Within r²SCAN, the (010) surface of InGaB2As4 (P1) (7.4 Å film) is found to have a surface formation energy of 0.6 J/m2.

Within PBEsol, SnGeTe3(010) (Ima2) (6.3-Å-thick slab) is found to have a surface formation energy of 0.2 J/m2.

The (100) face of indium gallium phosphide (InGa4P5) (I-4m2) (7.8-Å-thick slab) was studied in PBEsol, where its surface formation energy equals 0.8 J/m2.

The (100) face of zirconium titanium telluride (ZrTiTe3) (P21/m) (13.5-Å-thick slab) was studied in r2SCAN+SOC (remark: doubtful: it includes the strain energy of another functional's geometry), where its surface formation energy equals 0.7 J/m2.

Within r²SCAN, Hf6GeAs2(10-10) (P-62m) (12.4-Å-thick slab) is found to have a surface formation energy of 1.7 J/m2.

Within PET-MAD-S 1.6 (machine-learned potential), the (110) face of Ca-Ir-Sn compound CaIr2Sn2 (P4/nmm) (4.4-Å-thick slab) is found to have a surface formation energy of 0.9 J/m2.

Within r²SCAN, the (11-20) face of Sc-In-Al compound ScInAl (P-6m2) (13.9-Å-thick slab) is found to have a surface formation energy of 0.9 J/m2.

In4NP3(11-20) (P3m1) (6.0-Å-thick slab) was studied in PBEsol, where its surface formation energy equals 0.6 J/m2.

The (010) surface of ZrCuGa (Pnma) (6.2 Å film) was studied in r²SCAN, where its surface formation energy equals 2.0 J/m2.

Within r²SCAN, the (110) face of Ta-Tc-Ir-Al compound TaTcIrAl (F-43m) (8.7-Å-thick slab) is found to have a surface formation energy of 2.9 J/m2.

Within r²SCAN, the (11-20) surface of Pt2NiCuAl6 (P3m1) (4.1 Å film) is found to have a surface formation energy of 1.6 J/m2.

The (001) surface of Au8ZnAl2 (P-1) (13.2 Å film) was studied in r²SCAN (remark: doubtful: it includes the strain energy of another functional's geometry), where its surface formation energy equals 0.9 J/m2.